Computed values

DFT-LDA predicts that L12 Ni₃In (-2.4% strain applied along the [001] axis) has a net spin moment of 0.16 μ_B/atom.
r²SCAN predicts that NiPt₃ (space group #47) has a net spin moment of 0.53 μ_B/atom.